* LuNi7O12 (space group Im-3): r²SCAN E_f -1.37 eV/atom
* Ca6CoPd8Si3 (space group C2/m), double counting: fixed, bands: pbesol, kelvin: 600: PBEsol+DMFT at 600 K with a fixed double counting, paramagnetic DMFT-calculated electronic gap of the paramagnet 0.0 eV, DMFT mass enhancement 1.22, DMFT electronic specific heat coefficient per formula unit 17.7 mJ/(mol K²), largest PM-state long-lived site magnetic moment along one axis calculated with DMFT 0.41 μB, maximum root-mean-square z component of the instantaneous local moment in DMFT 1.37 μB